Calculated properties

Q: What does transition-state theory on HSE06-D3(BJ)//r2SCAN+rVV10 give for the reaction O-H* + Ru(chd)(CO)3 → O-Ru(CO)3(chd·H)* (Ru(chd)(CO)3 = tricarbonyl(1,3-cyclohexadiene)ruthenium) on amorphous TiO2 film surface with an areal OH density of 4.1/nm² (supercell area 1.46 nm², p_gas = 10 Pa) (remark: r2SCAN+rVV10 missed its lab check on sticking probabilities; one patch of a glass that a learned potential made; the product can fall back, so it assumes a further step that takes 1 s)?
A: The base-10 logarithm of the per-site net rate in s⁻¹ at 150 °C, assuming no competing reactions is -4.0, the base-10 logarithm of the per-site net rate in s⁻¹ at 250 °C, assuming no competing reactions is -6.2, the base-10 logarithm of the per-site net rate in s⁻¹ at 350 °C, assuming no competing reactions is -7.7 and the base-10 logarithm of the per-site net rate in s⁻¹ at 450 °C, assuming no competing reactions is -8.8.

Q: What does transition-state theory on optB88-vdW//r2SCAN+rVV10 give for the reaction Ta(NMe2)5 → C10H29N5Ta* + H* (by C-H scission; Ta(NMe2)5 = pentakis(dimethylamido)tantalum) at a full inhibitor layer of acetic acid (bound by AcOH → C2H3O2* + ½ H2; 6.7 per nm²), less one molecule per cell, on clean Cu(111) surface (supercell area 1.48 nm², p_gas = 10 Pa) (remark: not checked against measurements; assumes that the H is carried off; the inhibitors move aside, over an unknown barrier; with estimated vibrations)?
A: The base-10 logarithm of the per-site net rate in s⁻¹ at 150 °C, assuming no competing reactions is -11.2, the base-10 logarithm of the per-site net rate in s⁻¹ at 250 °C, assuming no competing reactions is -9.4 and the base-10 logarithm of the per-site net rate in s⁻¹ at 350 °C, assuming no competing reactions is -8.2.